With r²SCANh, we obtain for Zn2GeO4 (R-3) a cell length a of 14.218 Å and a c of 9.497 Å. Measurements on it find a = 14.22, c = 9.48 Å. Calculations on 1T-titanium ditelluride with LDA yield a cell length a of 3.666 Å and a c of 6.335 Å. Experimentally, it has a = 3.8 Å (CdI2 type).